Computed values

## SrHgSn in P63mc
r²SCAN results
lattice parameter a: 4.929 Å
unit-cell parameter c: 8.356 Å
volumetric mass density: 7.685 g/cc
mean nearest-neighbor separation: 3.053 Å
smallest first-neighbour distance of strontium: 3.321 Å
distance from strontium to the furthest atom in its first coordination sphere: 4.178 Å

## AlBN2 in R3m, +1.5% uniaxial strain along [0001]
r²SCAN results
lattice parameter a: 2.842 Å
unit-cell parameter c: 28.32 Å
volumetric mass density: 3.311 g/cc
mean nearest-neighbor separation: 1.663 Å
smallest first-neighbour distance of aluminum: 1.804 Å
distance from aluminum to the furthest atom in its first coordination sphere: 1.900 Å

## MoInO4F in C2/m, #12, under 3 GPa
r²SCAN results
lattice parameter a: 8.761 Å
b lattice parameter: 7.051 Å
unit-cell parameter c: 7.204 Å
volumetric mass density: 4.688 g/cc
mean nearest-neighbor separation: 1.854 Å
smallest first-neighbour distance of molybdenum: 1.755 Å

## ordered ReSTe0.75Se0.25 in R3m, #160, ε_biax = +1% in the (0001) plane
r²SCAN results
lattice parameter a: 7.113 Å
unit-cell parameter c: 17.52 Å
volumetric mass density: 8.662 g/cc
mean nearest-neighbor separation: 2.478 Å
smallest first-neighbour distance of tellurium: 2.808 Å
distance from tellurium to the furthest atom in its first coordination sphere: 2.812 Å

## ordered Sc0.5Al0.5N in R-3m, #166
r²SCAN results
lattice parameter a: 3.040 Å
unit-cell parameter c: 14.77 Å
volumetric mass density: 4.213 g/cc
mean nearest-neighbor separation: 2.116 Å
smallest first-neighbour distance of aluminum: 2.086 Å
distance from aluminum to the furthest atom in its first coordination sphere: 2.086 Å

## GaCa4Sb in P4/mmm, #123
PBEsol results
lattice parameter a: 5.156 Å
unit-cell parameter c: 7.363 Å
volumetric mass density: 2.984 g/cc
mean nearest-neighbor separation: 3.126 Å

## PdWNbZr in Immm, #71, under uniaxial strain of +1% in the [010] direction
r²SCAN results
lattice parameter a: 3.397 Å
b lattice parameter: 4.565 Å
unit-cell parameter c: 17.96 Å
volumetric mass density: 11.31 g/cc
mean nearest-neighbor separation: 2.795 Å
smallest first-neighbour distance of palladium: 2.780 Å

## ZrCa6Se8 in Fm-3m, #225
r²SCAN results
lattice parameter a: 11.78 Å
volumetric mass density: 3.916 g/cc
mean nearest-neighbor separation: 2.847 Å